Calculated properties

Calculations on Li3PSe4 (space group Pmn21) with r²SCAN+D3(BJ) yield a one-third of the trace of the high-frequency dielectric tensor of 4.545 and a mean long-wavelength refractive index of 2.132.

With r2SCAN, we obtain for AlInNa$_2$Se$_3$S (space group P1) a one-third of the trace of the high-frequency dielectric tensor of 4.463 and a mean long-wavelength refractive index of 2.113.

With r2SCAN, we obtain for Na2TlBiBr6 (space group R3) a one-third of the trace of the high-frequency dielectric tensor of 3.743, a mean long-wavelength refractive index of 1.935 and an optical birefringence (extraordinary minus ordinary) of 0.003.

Calculations on SiGeO$_4$ (space group P1) with PBEsol yield a one-third of the trace of the high-frequency dielectric tensor of 2.495 and a mean long-wavelength refractive index of 1.579.